Hf3TiB2C3 in P3m1, (10-12) surface by r²SCAN → surface energy γ 2.37 J/m2
ScTc2SiC in Cmcm, (130) surface by r²SCAN → surface energy γ 2.26 J/m2
Li₂Hg in P6₂22, (101̄1) facet by r²SCAN → surface energy γ 0.57 J/m2
D019 Co3Pt in P63/mmc, (20-21) surface by r²SCAN → surface energy γ 2.33 J/m2
alumina (Al₂O₃) in Cmc2₁, (110) facet by r²SCAN → surface energy γ 1.19 J/m2 [expt.: Al2O3 (phase not stated): mean surface energy = 0.905 J/m² (polycrystal)]
double perovskite Cs₂InSbCl₆, (211) facet by r2SCAN+rVV10 → surface energy γ 0.20 J/m2
Ag₆Ge₆Sb₅AsSe₁₈ in P1, (1̄11) facet by r²SCAN → surface energy γ 0.29 J/m2
Na₇Au₉S₈ in C2, (111̄) facet by GGA-PBEsol → surface energy γ 0.29 J/m2
ZnIn₂SnAs₄ in I4̄, (001) facet, alternative termination by r2SCAN+rVV10 (remark: may be polar) → surface energy γ 1.01 J/m2
MgBe₁₃Te₁₄ in P3, (112̄0) facet by r²SCAN → surface energy γ 0.38 J/m2
ScHfB₄ in P6/mmm, (101̄3) facet by r²SCAN → surface energy γ 3.12 J/m2
Ca₂ZnAs₂ in Pm, (100) facet by r²SCAN (remark: may be polar) → surface energy γ 0.83 J/m2
NaGaSnP2 in P63mc, (10-10) surface by r²SCAN → surface energy γ 0.83 J/m2
Fe4Ni3Cu in I4/mmm, (110) surface by r²SCAN → surface energy γ 2.43 J/m2
Li₃La₃Bi₄ in I4̄3d, (100) facet by r²SCAN → surface energy γ 0.62 J/m2
AgGaAlP₅ in I4̄, (100) facet by r²SCAN → surface energy γ 1.16 J/m2